First-principles data

When a Mo dopant on a Ti site in rutile titania (P4₂/mnm) (charge +1, spin 1/2, about Cs symmetry, nucleus: Mo with 6 O at 1.79 to 2.09 Å, part of the defect and with the most spin) is calculated with DFT-HSE06 (remark: transition-metal guests' couplings missed their lab check; its structure isn't quite that of the measured centre; the orbital term is left out, and may be large), the isotropic ⁹⁵Mo hyperfine coupling a is 74.5 MHz and the axial ⁹⁵Mo hyperfine coupling b (A∥ = a + 2b) is 34.1 MHz.